DFT results

Crystal  Case  Functional  Remark  Result
dissociation of adsorbed AlH(CH3)2 into adsorbed AlH(CH3) and CH3 on the Al/Ni-terminated NiAl(110) surface bearing 2.4 cyclopentadienyl (Cp) per nm²  surface cell area 1.64 nm²  rev-vdW-DF2  the search may have missed a lower arrangement of the layer  Al–C distance in the transition state, breaking bond 2.97 Å; ν_imag of the transition state (magnitude, slab frozen) 75 cm^-1; net charge on the adsorbate at the saddle point (Bader partitioning) -0.10 e; zero-point energy correction to the forward activation energy -0.03 eV
Al(CH3)2Cl* → Al(CH3)Cl* + CH3* step on a mixed Al/Ir-terminated IrAl(110) slab carrying 9.8 co-adsorbed F per nm²  surface cell area 1.02 nm²  rev-vdW-DF2  the layer has a lower arrangement that the search missed; the barrier may be too high, as the path starts above the reactants' lowest state; the saddle has no imaginary mode on a rigid slab; the surface itself rearranges; the layer rearranges into a higher form than its reference, and a lower one may exist; the search may have missed a lower arrangement of the layer; may include a further rebuilding of the surface; an earlier saddle may be higher; further bonds break past the saddle  Al–C distance in the transition state, breaking bond 3.17 Å; net charge on the adsorbate at the saddle point (Bader partitioning) 0.74 e; zero-point energy correction to the forward activation energy -0.07 eV